Computed values

half-Heusler GdNiSb, Co-on-Ni substitution (Co_Ni), 1/8 substitution
functional: DFT (PBEsol)
remark: doubtful
total spin magnetic moment of the cell: 56.78 μB
maximum atom-resolved spin moment: 6.819 μB

InGaSe2 (space group P-6m2), neutral vacant In site (Va_In) (next to 1 In and 3 Se), 48-atom supercell
functional: DFT (LDA)
remark: doubtful
total spin magnetic moment of the cell: 0.333 μB
maximum atom-resolved spin moment: 0.033 μB